DFT results

MgAuAg intermetallic (I4mm, No. 107); PBEsol; density of electronic states g(E) within roughly 0.2 eV on either side of the Fermi level: 0.298 states/eV per atom; average band velocity magnitude at E$_{F}$: 11.64 10⁵ m/s